Calculated properties

compound & case & functional & remark & ⁵⁹Co HFC principal value A$_{ii}$ of least magnitude [MHz] & cobalt-59 hyperfine coupling tensor eigenvalue with the second-largest absolute value [MHz] & ⁵⁹Co A-tensor principal component (largest in magnitude) [MHz] & cobalt-59 Fermi contact coupling due to core polarisation [MHz] \\
\hline
cubic Y$_{2}$O$_{3}$ & Co replacing Y, charge +2, spin 3, on the Y site with 6 O at a mean 2.28 Å, about C1 symmetry, nucleus: Co with 4 O at 1.83 to 1.85 Å, part of the defect and with the most spin & hybrid DFT (HSE06) & transition-metal guests' couplings missed their lab check; a lower, rearranged state exists; the orbital term is left out, and may be large & -137 & -140 & -141 & -139 \\